Simulation summary

CsSeO3F in #14; r2SCAN shifted to the HSE06 gap; threshold energy for direct absorption of 1 per micrometer 6.45 eV; computed absorption onset relative to the band gap 0.64 eV; threshold energy for direct absorption of 10 per micrometer 7.10 eV; coefficient of direct absorption for 589 nm light 0.00 per μm; η_max of an ideal 0.5 μm thick solar cell (direct transitions only) 0.0 %
KF·2H2O in #26; r2SCAN+rVV10 shifted to the HSE06 gap; threshold energy for direct absorption of 1 per micrometer 7.62 eV; computed absorption onset relative to the band gap 0.35 eV; threshold energy for direct absorption of 10 per micrometer 8.81 eV; coefficient of direct absorption for 589 nm light 0.00 per μm; η_max of an ideal 0.5 μm thick solar cell (direct transitions only) 0.0 %
Ga4SiO8 in #12; r2SCAN shifted to the HSE06 gap; threshold energy for direct absorption of 1 per micrometer 5.33 eV; computed absorption onset relative to the band gap 0.73 eV; threshold energy for direct absorption of 10 per micrometer 5.89 eV; coefficient of direct absorption for 589 nm light 0.00 per μm; η_max of an ideal 0.5 μm thick solar cell (direct transitions only) 0.0 %
Ag2B4O7 in P-1; r2SCAN shifted to the HSE06 gap; threshold energy for direct absorption of 1 per micrometer 4.50 eV; computed absorption onset relative to the band gap 0.52 eV; threshold energy for direct absorption of 10 per micrometer 6.08 eV; coefficient of direct absorption for 589 nm light 0.00 per μm; η_max of an ideal 0.5 μm thick solar cell (direct transitions only) 0.0 %
ordered NaAlSe1.5S0.5 in #5; r2SCAN+rVV10 shifted to the HSE06 gap; threshold energy for direct absorption of 1 per micrometer 4.05 eV; computed absorption onset relative to the band gap 0.14 eV; threshold energy for direct absorption of 10 per micrometer 4.97 eV; coefficient of direct absorption for 589 nm light 0.00 per μm; η_max of an ideal 0.5 μm thick solar cell (direct transitions only) 0.0 %
CoSrSbO5 in #15; r2SCAN+U shifted to the HSE06 gap; threshold energy for direct absorption of 1 per micrometer 3.27 eV; computed absorption onset relative to the band gap 0.22 eV; threshold energy for direct absorption of 10 per micrometer 3.75 eV; coefficient of direct absorption for 589 nm light 0.00 per μm; η_max of an ideal 0.5 μm thick solar cell (direct transitions only) 2.4 %
AgBiMo4O14 (silver bismuth molybdenum oxide) in #79; r2SCAN shifted to the HSE06 gap; threshold energy for direct absorption of 1 per micrometer 4.27 eV; computed absorption onset relative to the band gap 0.27 eV; threshold energy for direct absorption of 10 per micrometer 4.63 eV; coefficient of direct absorption for 589 nm light 0.00 per μm; η_max of an ideal 0.5 μm thick solar cell (direct transitions only) 0.0 %
C22H32N2NiO10 in #1; r2SCAN+rVV10 shifted to the HSE06 gap; threshold energy for direct absorption of 1 per micrometer 4.57 eV; computed absorption onset relative to the band gap 0.03 eV; threshold energy for direct absorption of 10 per micrometer 5.51 eV; coefficient of direct absorption for 589 nm light 0.00 per μm; η_max of an ideal 0.5 μm thick solar cell (direct transitions only) 0.0 %
BiB2O5H in #144; r2SCAN shifted to the HSE06 gap; threshold energy for direct absorption of 1 per micrometer 5.37 eV; computed absorption onset relative to the band gap 0.23 eV; threshold energy for direct absorption of 10 per micrometer 5.65 eV; coefficient of direct absorption for 589 nm light 0.00 per μm; η_max of an ideal 0.5 μm thick solar cell (direct transitions only) 0.0 %
Na3Fe3P4O16 in #15; r2SCAN+U shifted to the HSE06 gap; threshold energy for direct absorption of 1 per micrometer 3.79 eV; computed absorption onset relative to the band gap 0.03 eV; threshold energy for direct absorption of 10 per micrometer 4.08 eV; coefficient of direct absorption for 589 nm light 0.00 per μm; η_max of an ideal 0.5 μm thick solar cell (direct transitions only) 0.3 %
NpTl2Cl4F2 in #12; r2SCAN+rVV10 shifted to the HSE06 gap; threshold energy for direct absorption of 1 per micrometer 3.65 eV; computed absorption onset relative to the band gap 0.11 eV; threshold energy for direct absorption of 10 per micrometer 5.24 eV; coefficient of direct absorption for 589 nm light 0.00 per μm; η_max of an ideal 0.5 μm thick solar cell (direct transitions only) 0.5 %
PrSCl in #14; r2SCAN+rVV10 shifted to the HSE06 gap (remark: 4f levels left out); threshold energy for direct absorption of 1 per micrometer 3.77 eV; computed absorption onset relative to the band gap 0.13 eV; threshold energy for direct absorption of 10 per micrometer 3.85 eV; coefficient of direct absorption for 589 nm light 0.00 per μm; η_max of an ideal 0.5 μm thick solar cell (direct transitions only) 0.3 %
SiO2 in #13; r2SCAN shifted to the HSE06 gap; threshold energy for direct absorption of 1 per micrometer 9.09 eV; computed absorption onset relative to the band gap 1.59 eV; threshold energy for direct absorption of 10 per micrometer 9.51 eV; coefficient of direct absorption for 589 nm light 0.00 per μm; η_max of an ideal 0.5 μm thick solar cell (direct transitions only) 0.0 %
C6H16Cl2GeN8 in #15; r2SCAN+rVV10 shifted to the HSE06 gap; threshold energy for direct absorption of 1 per micrometer 4.44 eV; computed absorption onset relative to the band gap 0.07 eV; threshold energy for direct absorption of 10 per micrometer 4.91 eV; coefficient of direct absorption for 589 nm light 0.00 per μm; η_max of an ideal 0.5 μm thick solar cell (direct transitions only) 0.0 %
TaCsSBr4 in #5; r2SCAN+rVV10 shifted to the HSE06 gap; threshold energy for direct absorption of 1 per micrometer 3.32 eV; computed absorption onset relative to the band gap 0.25 eV; threshold energy for direct absorption of 10 per micrometer 3.85 eV; coefficient of direct absorption for 589 nm light 0.00 per μm; η_max of an ideal 0.5 μm thick solar cell (direct transitions only) 2.0 %
Lu2SrK7B15O30 in #155; r2SCAN shifted to the HSE06 gap; threshold energy for direct absorption of 1 per micrometer 6.97 eV; computed absorption onset relative to the band gap 0.77 eV; threshold energy for direct absorption of 10 per micrometer 8.02 eV; coefficient of direct absorption for 589 nm light 0.00 per μm; η_max of an ideal 0.5 μm thick solar cell (direct transitions only) 0.0 %